DFT results

r2SCAN-L gives Mg₄Nb₂Pd₃Au₃ (space group I4/mmm, No. 139) a formation energy of -0.43 eV atom⁻¹.